Computed values

- Nb₂AlC MAX phase, biaxially strained by -1% in the (11-20) plane: PET-OMat-S (machine-learned potential) ΔE vs. the undeformed cell 3.033 meV/atom, average in-plane stress (σxx + σyy)/2 (tensile > 0) -3.333 GPa
- ordered PbSe₀.₁₂₅Te₀.₈₇₅ (C2/m), [010] axis strained by +1.6%, remaining dimensions unchanged: DFT (PBE) calculated minimum direct band gap 0.784 eV